DFT results

Cd$_{2}$GeTe$_{4}$ (space group I$\bar{4}$2m, tetragonal) / HSE06 (remark: doubtful) / hole effective mass (harmonic mean over directions) 0.388 m_0
In$_{2}$Ga$_{2}$SSe$_{3}$ (space group Pm, monoclinic) / LDA / hole effective mass (harmonic mean over directions) 0.232 m_0
Mo$_{3}$SeS$_{3}$Te$_{2}$ (space group Cm, monoclinic) / rVV10 / hole effective mass (harmonic mean over directions) 0.953 m_0 / Voigt–Reuss–Hill shear modulus 32.35 GPa / Young's modulus (Voigt–Reuss–Hill average) 80.15 GPa / max. Γ phonon freq. (computed cell) 398.4 cm-1 / alloy formation enthalpy from the Cm parent compounds Mo$_{3}$S$_{4}$Te$_{2}$ and Mo$_{3}$Se$_{4}$Te$_{2}$ 8.450 meV/atom / isotropic Poisson ratio (VRH) 0.239
Sr$_{2}$ZnO$_{2}$I$_{2}$ (space group I4/mmm, tetragonal), sheet, 1-layer slab / rVV10 / hole effective mass (harmonic mean over directions) 0.507 m_0
HgSnSe (space group P3m1) / rSCAN (remark: doubtful: the gap is so narrow that the bands may be inverted) / hole effective mass (harmonic mean over directions) 0.400 m_0
Sn2ZnO3 (space group Pmn21) / LDA / hole effective mass (harmonic mean over directions) 0.424 m_0
SnGeO$_{3}$ (space group P2$_{1}$/c, monoclinic) / r2SCAN+rVV10 / hole effective mass (harmonic mean over directions) 1.275 m_0
Ba$_{2}$Na$_{2}$SeSF$_{2}$ (space group Imma, orthorhombic) / vdW-DF2 / hole effective mass (harmonic mean over directions) 1.121 m_0